Computed values

- Li₄PoO₅ (space group P1̄): r2SCAN shifted to the HSE06 gap refractive index at long wavelengths 1.97, electronic permittivity 3.88, refractive index at 589 nm 2.04, birefringence at long wavelengths 0.057, birefringence at 589 nm 0.063, Abbe number 15
- SrZrN2 (space group I-42d): r2SCAN shifted to the HSE06 gap refractive index at long wavelengths 2.38, electronic permittivity 5.67, refractive index at 589 nm 2.51, birefringence at long wavelengths 0.073, birefringence at 589 nm 0.077, Abbe number 15